First-principles data

- hydroxylated (001)-oriented monoclinic HfO2 surface with 7.6 × 10¹⁴ bridging OH/cm², band of the rock of CH3 bonded to Si (the highest in wavenumber of 3 such; 3 modes per cell) at the reacting site after the step O-H* + SiMe3(NMe2) → O-SiMe3* + HNMe2, supercell cross-section 1.1 nm²: rev-vdW-DF2 (remark: not checked against measurements; the product may have lower forms) infrared intensity (per cell, field normal to the surface) 25 km/mol
- bare (0001)-oriented ruthenium surface, C atom (in C14H16Ru; bonded to H, 2 C and Ru, and to Ru of the surface) of reacted Ru(EtCp)2 (split into C14H16Ru (on Ru) and 2 × H (on Ru)), adsorbed at a surface density of 0.99 × 10¹⁴ per cm²: PBEsol ΔSCF on r2SCAN+rVV10 geometries (remark: its lab check passed, but had no case like this; other products may be lower) core-level C 1s binding energy (from the Fermi level, calibrated to one measured line) 284.58 eV
- indium gallium zinc oxide (InGaZnO4) (space group P2/m, monoclinic), Zn_Ga–V_O complex, Ga and Zn ordered in rows, charge +1, on the O site with 2 Ga at 1.88 to 2.15 Å and 2 Zn at 1.97 Å, atom: Zn with 4 O at 1.92 to 2.13 Å, 2.2 Å from the defect: HSE06 ΔSCF on r2SCAN geometries (remark: such values missed their lab check, which had only other elements) core-level Zn 2p binding-energy shift (relative to the perfect crystal) 1.22 eV
- vanadium silicide (VSi2) (space group P6_222, hexagonal), randomly located silicon vacancy defects (V_Si), 12.2 defects per 100 lattice sites, i.e. 18% of the Si sublattice: PBEsol (remark: the lattice partly rebuilt itself on relaxing; a cell changed shape, which a film might not allow) density of states at the Fermi level 0.61 states/(eV atom)
- Si(111) whose top-layer Si atoms each carry one H, etch step (*Si)3SiH + HBr(g) → (*Si)3SiBr + H2(g) (HBr replacing H), 1.15 nm^2 surface supercell: ωB97M-V//r2SCAN+rVV10 with a CCSD(T) cluster correction (remark: not checked against measurements) adsorption energy before reaction (negative if bound) -0.13 eV, reaction energy (from the separated reactants to the separated products) -0.92 eV, reaction energy (from the separated reactants to the adsorbed products, before desorption) -0.97 eV, desorption energy of the gaseous product 0.04 eV
- amorphous In-Ga-Zn-O (In:Ga:Zn = 1:3:2), Zn atom (bonded to 4 O; 3.88 Å from the defect) at an O vacancy holding two H (charge +2; as one H on metal and a hydroxyl; the missing O was bonded to 1 Ga and 3 Zn; nearest metals Ga at 1.7 Å, Zn at 2.1 Å, Zn at 2.2 Å, Zn at 2.7 Å and Ga at 3.0 Å): r²SCAN (remark: such values missed their lab check; a learned potential made the glass; includes a lasting rearrangement of the glass) quadrupole coupling C_Q of ⁶⁷Zn -27.0 MHz, field-gradient asymmetry η 0.58
- a-SiO2 with an OH site density of 4.1 sites/nm², reaction O-H* + Hf(NMe2)4 → O-Hf(NMe2)3* + HNMe2 (Hf(NMe2)4 = tetrakis(dimethylamido)hafnium) at a full inhibitor layer of trimethoxy(propyl)silane (bound by Si(nPr)(OMe)3 + H* → SiC5H13O2* + CH4O; 2.8 per nm²), less one molecule per cell,, surface cell area 1.45 nm², p = 10 Pa: transition-state theory on optB88-vdW//r2SCAN+rVV10 (remark: not checked against measurements; one patch of a glass that a learned potential made; the slab has a lower form; with estimated vibrations) log10 of the net rate per site in s⁻¹, ignoring competing reactions (150 °C) 4.1, log10 of the net rate per site in s⁻¹, ignoring competing reactions (250 °C) 4.1, log10 of the net rate per site in s⁻¹, ignoring competing reactions (350 °C) 4.0
- first transition state in the aqueous oxidation of the Si-Si bond of Si(SiH3)(OH)2-SiH3 (a cluster model of silicon) by H2O2 with HF, 3 further explicit waters, etchant at 1 mol/L, its parts already together, multistep oxidation; at this point: Si-O forms and H transfer: B3LYP-D4/C-PCM Si-Si distance (bond to the leaving group) 2.364 Å, magnitude of the imaginary frequency 150 cm-1, Si-O distance (forming bond) 2.121 Å, angle between the forming bond and the bond to the leaving group 83 degrees
- splitting of a free TaFCl molecule into neutral TaCl and F fragments: B2GP-PLYP-D3(BJ)//ωB97X-D3(BJ) (remark: not checked against measurements; includes a large, rough spin-orbit shift; a ground state's spin is unsure; spin-contaminated) bond dissociation energy at 0 K 6.67 eV
- Ge (space group Fd-3m, cubic), stretched along [111] with all other stress components relaxed to a constant 4 GPa hydrostatic pressure, stress and strain in excess of their hydrostatic values: RPBE true tensile stress (at 15% tensile strain) 13.9 GPa, true tensile stress (at 17.5% tensile strain) 14.6 GPa, true tensile stress (at 20% tensile strain) 14.7 GPa, true tensile stress (at 22.5% tensile strain) 14.5 GPa, true tensile stress (at 25% tensile strain) 14.2 GPa
- bimolecular gas-phase exchange RhCl(PF3)2 + Al(CH3)3 → Rh(CH3)(PF3)2 + Al(CH3)2Cl: transition-state theory with Eckart tunneling on r2SCAN-D4//ωB97X-D3(BJ) (remark: not checked against measurements; in ωB97M-V at 300 °C it's limited by collisions, so only an upper bound; overstated, as the saddle lies below the reactants; the pair may be trapped as a complex) log10 of the rate constant in cm³ molecule⁻¹ s⁻¹ (100 °C, high-pressure limit) -9.5, log10 of the rate constant in cm³ molecule⁻¹ s⁻¹ (200 °C, high-pressure limit) -9.5, log10 of the rate constant in cm³ molecule⁻¹ s⁻¹ (300 °C, high-pressure limit) -9.4, log10 of the rate constant in cm³ molecule⁻¹ s⁻¹ (400 °C, high-pressure limit) -9.4
- gaseous Zn(CH3)2: ωB97X-D3(BJ) dipole moment 0.00 D
- an S vacancy near the interface of amorphous HfO2 on monolayer WS2, 1.5 Å into the monolayer WS2 from interface 2, at a site bonded to 3 W: HSE06+D3(BJ) (remark: one site in one model; this method missed its lab check) vertical level above valence band of monolayer WS2 (charge 0 to -1) 1.78 eV, relaxation energy after the vertical transition (charge 0 to -1) 0.25 eV, vertical level above valence band of monolayer WS2 (charge -1 to 0) 1.30 eV, relaxation energy after the vertical transition (charge -1 to 0) 0.23 eV, mass-weighted displacement ΔQ between the charge states (0/-1) 5.9 amu^½ Å
- gas-phase reaction ZrCl4 → ZrCl3 + Cl: a collision-limit estimate on r2SCAN-D4//PBE0-D3(BJ) with Lindemann falloff (remark: not checked against measurements) log10 of an upper bound on the rate constant in s⁻¹ (300 °C, in 100 Pa of N2) -26.8
- the gas-phase dissociative ionization e⁻ + CH2FCH=CH2 → CHFCHCH2 + H⁺ + 2 e⁻, parent molecule: 3-fluoropropene: ωB97M-V//ωB97X-D3(BJ) thermochemical threshold energy at 0 K 16.98 eV
- wurtzite BeO (space group P6_3mc, hexagonal), V_Be–H_i complex, most stable configuration of each charge state: HSE06 (remark: not checked against measurements) transition level above valence band (+1/0) 0.88 eV, pressure coefficient of the transition level's height above the valence band (+1/0) -6 meV/GPa, pressure coefficient of the transition level's depth below the conduction band (+1/0) 56 meV/GPa